| Crystal | Method | Remark | High-frequency dielectric constant | Static dielectric constant |
|---|---|---|---|---|
| melt-quenched amorphous Hf0.64Sc0.28Al0.08O1.279N0.361 | r²SCAN+rVV10 | a learned potential made the glass | 4.84 | 21.2 |